Task: estimate the r2SCAN result for xenotime-type ScAsO4.
Answer: G 77 GPa and Young's modulus of elasticity 199 GPa